First-principles data

- iPrOH adsorbed on bare CoSi2(111), ending in a Si-Co-Si trilayer, coverage 0.91 per nm², intact: rev-vdW-DF2 shortest O-Si bond length between adsorbate and surface 1.91 Å
- acetylacetone (enol) adsorbed on bare NiSi(010), in the setting Pnma, whose b is the shortest axis, coverage 0.89 per nm², intact: rev-vdW-DF2 (remark: may include a relaxation of the slab itself; the thin slab distorts; the surface is metastable, as it has a lower form) shortest O-Si bond length between adsorbate and surface 1.83 Å